First-principles data

Calculations on Ca2AgCuF8 (P-1) with r²SCAN and HSE06 yield a static k value of 6.5.
Calculations on orthorhombic Lu3TaO7 (C222_1) with DFT (r2SCAN) yield a static k value of 22.1.
Calculations on GaGeMoO6 (P42nm) with r²SCAN+U and HSE06 yield a static k value of 24.6.
Calculations on cubic Ba2FeScO6 (Fm-3m) with r²SCAN+U and HSE06 yield a static k value of 43.8.
Calculations on orthorhombic Mg2RuH4 (Cmcm) with DFT (r2SCAN) yield a static k value of 13.0.
Calculations on BPSe4 (I-4) with DFT (r2SCAN) yield a static k value of 8.5.
Calculations on tetragonal MgGa2Te4 (I-42m) with r²SCAN and r²SCAN+rVV10 yield a static k value of 10.6.
Calculations on orthorhombic ZrGeTe3Se (Cmc2_1) with r²SCAN and r²SCAN+rVV10 yield a static k value of 14.3.
With r²SCAN and PBEsol+U, we obtain for orthorhombic MnScAlS4 (Imma) a static k value of 14.9.
Calculations on monoclinic La5Nb2O12 (C2/m) with r²SCAN and HSE06 yield a static k value of 20.4.
With r²SCAN and r²SCAN+rVV10, we obtain for tetragonal Sr4Bi2O (I4mm) a static k value of 22.6.
With r²SCAN+U and HSE06, we obtain for monoclinic AgFe(SO4)2 (C2/m) a static k value of 10.0.